DFT results

CH2OH on Mo(321) in the presence of preadsorbed acac (1.8 ligands/nm²), 1.67 nm² cell, acac: acetylacetonate by RPBE//rev-vdW-DF2 (remark: the same calculation in rev-vdW-DF2 missed its lab check on clean surfaces; the layer has a lower arrangement that the search missed) -> formation energy E_f with respect to gaseous CH4, H2O and H2 1.16 eV
PH2 on the (100) surface of rhodium by optB88-vdW//rev-vdW-DF2 (remark: the same calculation in rev-vdW-DF2 missed its lab check) -> formation energy (reference species: PH3(g), H2(g)) -2.09 eV
near-interfacial In vacancy in the Al2O3/In0.5Ga0.5As(001) heterostructure (As-terminated substrate), 8.4 Å into the In0.5Ga0.5As from interface 2, the lower As-terminated (001) face of In0.5Ga0.5As against Al2O3, at a site bonded to 4 As, Fermi level at the VBM of In0.5Ga0.5As, against tetragonal In by HISS (remark: one site in one model; a broken-symmetry spin state; a hybrid's energy for a metal is a doubtful reference; not checked against measurements) -> E_form(q = -1) 4.45 eV
C2H5 adsorbed on Ru(0001) precovered with 1.9 (MeCp) per nm², 1.59 nm² cell by rev-vdW-DF2 (remark: this method missed its lab check on clean surfaces) -> formation energy (reference species: CH4(g), H2(g)) 0.93 eV
O interstitial near the amorphous HfO2/amorphous InGaZnO4 interface, 0.7 Å into the amorphous InGaZnO4 from interface 1, bonded to 1 In + 1 O at charge +1, bonded to 1 Ga + 1 In + 1 Zn at charge -2, Fermi level at the VBM of amorphous InGaZnO4, against O2 molecules by DFT (r2SCAN) (remark: one site in one model; not checked against measurements) -> E_form(q = +1) 0.07 eV, E_form(q = 0) 0.63 eV
interstitial O near the interface of amorphous HfO2 on amorphous InGa3Zn2O8, 0.1 Å into the amorphous HfO2 from interface 2, bonded to 1 Hf + 2 O at charge +2, bonded to 2 Hf + 1 In at charge -2, Fermi level at the VBM of amorphous InGa3Zn2O8, against O2 molecules by DFT (r2SCAN) (remark: one site in one model; not checked against measurements) -> E_form(q = +1) 0.67 eV, E_form(q = 0) 0.44 eV, E_form(q = -1) 1.54 eV
SiCH3 adsorbed on Ni-terminated δ-Ni2Si(100) (axes b < a < c) precovered with 13.4 Si per nm², 1.05 nm² cell by rev-vdW-DF2 (remark: this method missed its lab check on clean surfaces) -> formation energy E_f with respect to gaseous CH4, SiH4 and H2 -0.24 eV, adsorption energy penalty vs. the clean surface (positive = weaker binding) 0.54 eV
Zr(N(CH3)2) adsorbed on Al-terminated D023-ZrAl3(110) by rev-vdW-DF2 (remark: this method missed its lab check) -> formation energy relative to Zr(s), CH4(g), NH3(g) and H2(g) 0.86 eV
Ga-vacancy defect near the interface of a pseudomorphically strained Al0.25Ga0.75N epilayer on GaN(0001), 3.6 Å into GaN from interface 1, Ga-face (0001) GaN against Al0.25Ga0.75N, site bonded to 4 N, E_F at the GaN VBM, μ_Ga from α-Ga by DFT (r2SCAN) (remark: one site in one model; the defect moves or rebonds away from this site; includes a wider rearrangement of the stack; not checked against measurements) -> E_form(q = +4) 7.48 eV
SiH2 adsorbed on Ir(100) by rev-vdW-DF2 (remark: this method missed its lab check) -> formation energy (reference species: SiH4(g), H2(g)) -1.90 eV
interstitial carbon near the interface between nitrided SiO2 and 4H-SiC(11-20), 0.1 Å into the amorphous SiO2 from interface 2, bonded to 1 H + 1 N + 1 Si at charge +2, bonded to 1 O + 2 Si at charge -2, Fermi level at the VBM of 4H-SiC, against graphite by DFT (r2SCAN) (remark: one site in one model; includes a wider rearrangement of the stack; its rebonding leaves an atom further out short of a bond; not checked against measurements) -> E_form(q = -1) 6.75 eV
Hf(CH3O)(MeCp) adsorbed on Si-terminated HfSi(210) (axes b < c < a) by r2SCAN+rVV10//rev-vdW-DF2 (remark: the same calculation in rev-vdW-DF2 missed its lab check) -> formation energy relative to Hf(s), CH4(g), H2O(g) and H2(g) 4.06 eV
Si monovacancy near the interface between Si2N2O and Si(001), 3.5 Å past interface 2 into silicon, position bonded to 4 Si, electron chemical potential at the Si VBM, atomic chemical potential from Si by DFT (r2SCAN) (remark: one site in one model; includes a wider rearrangement of the stack; not checked against measurements) -> E_form(q = -2) 3.79 eV
O interstitial near the amorphous Al2O3/amorphous InGaZnO4 interface, within amorphous InGaZnO4, 4.4 Å off interface 1, attached to 2 O in charge state q = +2, to 2 Ga and 1 Zn in charge state q = -2, electron chemical potential at the VBM of a-InGaZnO4, O2 molecules as reference by hybrid DFT (HSE06) (remark: one site in one model; the defect moves or rebonds away from this site; not converged with the cell's size; not checked against measurements) -> E_form(q = -1) 2.60 eV
CH2* on Al3Ti(110) (Al-terminated) with 12.1 C per nm² pre-adsorbed, surface cell area 1.4 nm² by rev-vdW-DF2 (remark: this method missed its lab check on clean surfaces; the surface itself rearranges; the layer rearranges into a lower form than its reference; an adsorbed state may be short-lived; the search may have missed a lower arrangement of the layer; may include a further rebuilding of the surface) -> formation energy (reference species: CH4(g), H2(g)) -0.53 eV, adsorption energy penalty vs. the clean surface (positive = weaker binding) -1.35 eV
CH2C(C)CH on Al/Cu-terminated η2-CuAl(001) (axis setting b < c < a) by optB88-vdW//rev-vdW-DF2 (remark: the same calculation in rev-vdW-DF2 missed its lab check) -> formation energy (reference species: CH4(g), H2(g)) 5.45 eV
near-interface Zn_Si in an a-SiO2/a-InGaZnO4 stack, 1.1 Å into the amorphous SiO2 from interface 1, at a site bonded to 4 O, Fermi level at the VBM of amorphous InGaZnO4, against hcp Zn and Si by hybrid DFT (HSE06) (remark: one site in one model; includes a wider rearrangement of the stack; not converged with the cell's size; a hybrid's energy for a metal is a doubtful reference; not checked against measurements) -> E_form(q = 0) 7.60 eV, E_form(q = -1) 8.96 eV, E_form(q = -2) 10.19 eV
TaCp2 adsorbed on N-terminated ε-TaN(10-11) by optB88-vdW//rev-vdW-DF2 (remark: the same calculation in rev-vdW-DF2 missed its lab check) -> formation energy relative to Ta(s), CH4(g) and H2(g) 7.76 eV
near-interface P vacancy, Al2O3 on In-terminated (001) InP, 2.0 Å into the InP from interface 1, the upper cation-terminated (001) face of InP against Al2O3, at a site bonded to 4 In, Fermi level at the VBM of InP, against black P by HISS (remark: one site in one model; not checked against measurements) -> E_form(q = +3) 0.46 eV, E_form(q = +2) 1.19 eV
SiH3SiH2SiH2 adsorbate on the Si termination of NbSi2(10-12) with an existing N(CH3)2 adlayer (3.9 N(CH3)2 nm⁻²), surface cell area 1.53 nm² by optB88-vdW//rev-vdW-DF2 (remark: the same calculation in rev-vdW-DF2 missed its lab check on clean surfaces; the layer rearranges into a higher form than its reference, and a lower one may exist; an adsorbate has partly split; an adsorbed state may be short-lived) -> formation energy (reference species: SiH4(g), H2(g)) -0.35 eV, adsorption energy penalty vs. the clean surface (positive = weaker binding) 1.06 eV
Hf(CH3O)(CH3)(ads) on HfN(100) with Hf/N termination by r2SCAN+rVV10//rev-vdW-DF2 (remark: the same calculation in rev-vdW-DF2 missed its lab check) -> formation energy relative to Hf(s), CH4(g), H2O(g) and H2(g) -0.51 eV
CH2NH2(ads) on RuAl(110) with Al/Ru termination by rev-vdW-DF2 (remark: this method missed its lab check) -> formation energy E_f with respect to gaseous CH4, NH3 and H2 0.28 eV
SiH3SiHSiH3 adsorbed on Co/Si-terminated CoSi(100) precovered with 0.6 iPr-dad per nm², 1.56 nm² cell, iPr-dad: 1,4-diisopropyl-1,4-diazabutadiene by rev-vdW-DF2 (remark: this method missed its lab check on clean surfaces) -> formation energy (reference species: SiH4(g), H2(g)) -3.62 eV
adsorbed H atom on Si-terminated tetragonal WSi2(112) in the presence of preadsorbed F (4.8 atoms nm⁻²), surface cell area 1.24 nm² by optB88-vdW//rev-vdW-DF2 (remark: the same calculation in rev-vdW-DF2 missed its lab check on clean surfaces) -> H2(g)-referenced formation energy -0.27 eV, adsorption energy penalty vs. the clean surface (positive = weaker binding) 0.31 eV
Cl interstitial in amorphous In-Ga-Zn-O (In:Ga:Zn = 1:4:1), at a site where it rests at charge -1 as a chloride ion, with Cl bonded to Zn at 2.50 Å, In at 2.60 Å, Zn at 2.66 Å, Fermi level at the conduction band minimum, against ½Cl2 by HSE06 (relaxed in HSE06) (remark: a learned potential made the glass; not checked against measurements; one site in one model) -> E_form, charge state -1 -1.06 eV
hexagonal Pd2Si (space group P-62m, no. 189), V_Pd⁰ by DFT (r2SCAN) (remark: not checked against measurements) -> defect formation energy with the Pd chemical potential set to bulk Pd 1.58 eV
Ga-on-Si substitution near the SiO2/polar Al0.25Ga0.75N interfaces, 2.3 Å into the amorphous SiO2 from interface 1, the metal face, (0001), of Al0.25Ga0.75N against SiO2, at a site bonded to 4 O, Fermi level at the VBM of Al0.25Ga0.75N, against α-Ga and Si by hybrid DFT (HSE06) (remark: one site in one model; not converged with the cell's size; a hybrid's energy for a metal is a doubtful reference; not checked against measurements) -> E_form(q = +1) 4.92 eV
SiClCH3 adsorbed on Mo/Si-terminated tetragonal MoSi2(110) by RPBE//rev-vdW-DF2 (remark: the same calculation in rev-vdW-DF2 missed its lab check) -> formation energy w.r.t. CH4(g) + SiH4(g) + HCl(g) + H2(g) -0.78 eV
W-for-Si substitution near the SiO2/Si3N4 interface, 1.2 Å into the amorphous SiO2 from interface 2, at a site bonded to 1 N + 3 O, Fermi level at the VBM of amorphous Si3N4, against bcc W and Si by HISS (remark: one site in one model; includes a wider rearrangement of the stack; a hybrid's energy for a metal is a doubtful reference; not checked against measurements) -> E_form(q = -1) 8.79 eV
an O vacancy near the interface of nitrided SiO2 on Si(001), 0.9 Å into the Si from interface 1, at a site bonded to 2 Si, Fermi level at the VBM of Si, against O2 molecules by HISS (remark: one site in one model; not checked against measurements) -> E_form(q = 0) 4.92 eV, E_form(q = -1) 8.22 eV, E_form(q = -2) 10.12 eV
an O vacancy near the interface of amorphous ZrO2 on amorphous SiO2, 5.7 Å into the amorphous ZrO2 from interface 2, at a site bonded to 3 Zr, Fermi level at the VBM of amorphous ZrO2, against O2 molecules by hybrid DFT (HSE06) (remark: one site in one model; a lower structure may be missing; not checked against measurements) -> E_form(q = +2) -0.64 eV
SiH2CH3 adsorbed on Si-terminated PtSi(011) (axes b < a < c) precovered with 3.8 CH2CHCH2 per nm², 1.58 nm² cell by RPBE//rev-vdW-DF2 (remark: the same calculation in rev-vdW-DF2 missed its lab check on clean surfaces) -> formation energy E_f with respect to gaseous CH4, SiH4 and H2 0.45 eV, adsorption energy penalty vs. the clean surface (positive = weaker binding) 0.68 eV